Computed values

formula & symmetry & case & functional & remark & formation energy with Fermi level in mid gap [eV] \\
\hline
TeSe3O & P1 & F at the O position (F_O), Wyckoff site 1a, (x, y, z) = (0.77, 0.61, 0.89), atomic chemical potentials minimizing the defect formation energy & r2SCAN+rVV10 with HSE06 band edges & further charges may be stable & 0.28 \\
Ba2MgGe2O7 & P-421m & Sb at the Ge position (Sb_Ge), growth conditions giving the lowest defect formation energy & r2SCAN with HSE06 band edges & - & 0.99 \\